Computed values

When Zr6Ba2BBr17 (I4/m) is calculated with r2SCAN+rVV10 shifted to the HSE06 gap, the calculated onset–gap separation (E_onset − E_gap) is 0.05 eV, the E_onset (direct absorption, α = 10/μm) is 1.80 eV, the linear absorption coefficient (direct transitions, 589 nm) is 0.00 per μm and the ideal solar cell efficiency for a 0.5 μm thick absorber with direct absorption only is 17.5 %.
When UIn2SrCl8 (Pmmm) is calculated with r2SCAN+rVV10 shifted to the HSE06 gap, the calculated onset–gap separation (E_onset − E_gap) is 0.00 eV, the E_onset (direct absorption, α = 10/μm) is 4.36 eV, the linear absorption coefficient (direct transitions, 589 nm) is 2.9 per μm and the ideal solar cell efficiency for a 0.5 μm thick absorber with direct absorption only is 31.1 %.
When TlIrP2O8 (C2/m) is calculated with r2SCAN shifted to the HSE06 gap, the calculated onset–gap separation (E_onset − E_gap) is 0.04 eV, the E_onset (direct absorption, α = 10/μm) is 1.31 eV and the ideal solar cell efficiency for a 0.5 μm thick absorber with direct absorption only is 31.5 %.
We ran r2SCAN shifted to the HSE06 gap on Cu2Mn2Sr3As4 (P-3m1) and found that its calculated onset–gap separation (E_onset − E_gap) is 0.68 eV, its E_onset (direct absorption, α = 10/μm) is 2.03 eV, its linear absorption coefficient (direct transitions, 589 nm) is 11 per μm and its ideal solar cell efficiency for a 0.5 μm thick absorber with direct absorption only is 10.7 %.
When Fe3Sb4O6F6 (R3m) is calculated with r2SCAN+U shifted to the HSE06 gap, the calculated onset–gap separation (E_onset − E_gap) is 1.59 eV, the E_onset (direct absorption, α = 10/μm) is 4.81 eV, the linear absorption coefficient (direct transitions, 589 nm) is 0.023 per μm and the ideal solar cell efficiency for a 0.5 μm thick absorber with direct absorption only is 2.3 %.
We ran r2SCAN+rVV10 shifted to the HSE06 gap on HgCsBr (Fmmm) and found that its calculated onset–gap separation (E_onset − E_gap) is 1.24 eV, its E_onset (direct absorption, α = 10/μm) is 3.00 eV, its linear absorption coefficient (direct transitions, 589 nm) is 0.00 per μm and its ideal solar cell efficiency for a 0.5 μm thick absorber with direct absorption only is 5.7 %.
When MnCr2TaO8 (Cmmm) is calculated with r2SCAN+U shifted to the HSE06 gap, the calculated onset–gap separation (E_onset − E_gap) is 0.00 eV, the E_onset (direct absorption, α = 10/μm) is 1.02 eV, the linear absorption coefficient (direct transitions, 589 nm) is 4.3 per μm and the ideal solar cell efficiency for a 0.5 μm thick absorber with direct absorption only is 31.5 %.
We ran r2SCAN+rVV10 shifted to the HSE06 gap on RhTl3F7 (P1) and found that its calculated onset–gap separation (E_onset − E_gap) is 0.03 eV, its E_onset (direct absorption, α = 10/μm) is 0.90 eV, its linear absorption coefficient (direct transitions, 589 nm) is 3.3 per μm and its ideal solar cell efficiency for a 0.5 μm thick absorber with direct absorption only is 24.7 %.
When Bi2OSe2 (Cmc21) is calculated with r2SCAN+rVV10 shifted to the HSE06 gap, the calculated onset–gap separation (E_onset − E_gap) is 0.31 eV, the E_onset (direct absorption, α = 10/μm) is 2.30 eV, the linear absorption coefficient (direct transitions, 589 nm) is 3.7 per μm and the ideal solar cell efficiency for a 0.5 μm thick absorber with direct absorption only is 20.2 %.
When GaK2As2 (P21/c) is calculated with r2SCAN+rVV10 shifted to the HSE06 gap, the calculated onset–gap separation (E_onset − E_gap) is 0.10 eV, the E_onset (direct absorption, α = 10/μm) is 2.29 eV, the linear absorption coefficient (direct transitions, 589 nm) is 4.5 per μm and the ideal solar cell efficiency for a 0.5 μm thick absorber with direct absorption only is 22.8 %.
When NaAm3Ti2Sb2O14 (C2/m) is calculated with r2SCAN shifted to the HSE06 gap, the calculated onset–gap separation (E_onset − E_gap) is 0.17 eV, the E_onset (direct absorption, α = 10/μm) is 2.53 eV, the linear absorption coefficient (direct transitions, 589 nm) is 0.00 per μm and the ideal solar cell efficiency for a 0.5 μm thick absorber with direct absorption only is 14.4 %.
When Mo3TlO8 (C2/m) is calculated with r2SCAN+U shifted to the HSE06 gap, the calculated onset–gap separation (E_onset − E_gap) is 0.22 eV, the E_onset (direct absorption, α = 10/μm) is 2.69 eV, the linear absorption coefficient (direct transitions, 589 nm) is 0.00 per μm and the ideal solar cell efficiency for a 0.5 μm thick absorber with direct absorption only is 11.3 %.
We ran r2SCAN shifted to the HSE06 gap on lanthanum nitride (Pmmn) and found that its calculated onset–gap separation (E_onset − E_gap) is 0.21 eV, its E_onset (direct absorption, α = 10/μm) is 1.47 eV, its linear absorption coefficient (direct transitions, 589 nm) is 19 per μm and its ideal solar cell efficiency for a 0.5 μm thick absorber with direct absorption only is 24.9 %.
When Sn2SeS3 (Pm) is calculated with r2SCAN+rVV10 shifted to the HSE06 gap, the calculated onset–gap separation (E_onset − E_gap) is 0.55 eV, the E_onset (direct absorption, α = 10/μm) is 2.72 eV, the linear absorption coefficient (direct transitions, 589 nm) is 0.50 per μm and the ideal solar cell efficiency for a 0.5 μm thick absorber with direct absorption only is 14.7 %.
We ran r2SCAN+rVV10 shifted to the HSE06 gap on UTlSe2Cl (P21/m) and found that its calculated onset–gap separation (E_onset − E_gap) is 0.13 eV, its E_onset (direct absorption, α = 10/μm) is 3.27 eV, its linear absorption coefficient (direct transitions, 589 nm) is 0.00 per μm and its ideal solar cell efficiency for a 0.5 μm thick absorber with direct absorption only is 11.7 %.
We ran r2SCAN+rVV10 shifted to the HSE06 gap on FrMgSb (P4/nmm) and found that its calculated onset–gap separation (E_onset − E_gap) is 0.42 eV, its E_onset (direct absorption, α = 10/μm) is 2.45 eV, its linear absorption coefficient (direct transitions, 589 nm) is 3.4 per μm and its ideal solar cell efficiency for a 0.5 μm thick absorber with direct absorption only is 20.3 %.